{"formula": "Li3VO4", "sg": "Pmn21", "case": "(010) surface", "xc": "band alignment in G0W0 (on r²SCAN's bands)", "ionization energy (G0W0) [eV]": 8.11, "EA (G0W0) [eV]": 1.12}
{"formula": "Ga2GeS", "sg": "I-42d", "case": "start: r²SCAN", "xc": "GW (G₀W₀@r²SCAN)", "theoretical band-gap energy [eV]": 1.67}
{"formula": "trigonal Sc2TiN3", "sg": "P-3m1", "xc": "r²SCAN+rVV10", "magnetic moment per atom [μB/atom]": 0.00}
{"formula": "tetragonal Zr2Be2Pb", "sg": "P4/mbm", "xc": "r²SCAN", "formation energy [eV/atom]": -0.25}
{"formula": "orthorhombic La3CuSn2", "sg": "Pnma", "xc": "PBEsol", "modulus of rigidity [GPa]": 25, "Young's modulus [GPa]": 63}
{"formula": "TbAg4Cd", "sg": "F-43m", "case": "(100) surface", "xc": "r²SCAN", "work function [eV]": 4.19}
{"formula": "monoclinic La3U2O10", "sg": "C2/m", "xc": "HSE06", "theoretical band-gap energy [eV]": 2.53}
{"formula": "monoclinic Mg2HgSe3", "sg": "Cc", "case": "point defect Na_Hg", "xc": "the study of a defect (r²SCAN+rVV10, against HSE06's band edges, with one trapped carrier's self-interaction removed)", "E_form (mid-gap Fermi level, growth conditions favoring the defect) [eV]": 0.61}